DFT results

We ran one-shot HSE06 on r2SCAN+rVV10 orbitals and geometries on a freestanding Hf0.5Zr0.5O2 membrane with (100) faces and 6 cation layers, derived from the polar oIII polymorph (Pca2_1) (polar axis c, Hf and Zr in alternate planes, 1×2 cell, bare, doped with 1 Ge for Hf per 51 Å² cell, dopants in the middle layers) (remark: not checked against measurements; includes the doped film's leaving its phase) and found that its energy of solution of germanium from rutile GeO2, forming monoclinic HfO2 is -0.011 eV per Ge.